Calculated properties

hexagonal ZnS (P6_3mc, #186), (11-20) IDB*, after sliding sideways from the ideal structure, repeated every 30 Å / HSE06 on r2SCAN geometries (remark: not checked against measurements) / calculated band gap without the fault: 3.443 eV
GaP (F-43m), coherent twin boundary on (111), a rotation twin, under 2% compressive biaxial strain in the plane, repeated every 35 Å / HSE06 on r2SCAN geometries (remark: not checked against measurements) / calculated band gap without the fault: 2.064 eV
cubic Ge (Fd-3m, #227), (111) intrinsic stacking fault, under 2% compressive biaxial strain in the plane, repeated every 46 Å / HSE06 on r2SCAN geometries (remark: not checked against measurements) / calculated band gap without the fault: 0.692 eV
cubic GaAs (F-43m, #216), (111) intrinsic stacking fault, under 3% compressive strain along the plane's normal, counting the work against that constant stress, repeated every 44 Å / TASK on r2SCAN geometries (remark: not checked against measurements) / calculated band gap without the fault: 1.524 eV
cubic InAs (F-43m, #216), (111) intrinsic stacking fault, repeated every 49 Å / HSE06 on r2SCAN geometries (remark: the cell has little or no gap) / calculated band gap without the fault: 0.344 eV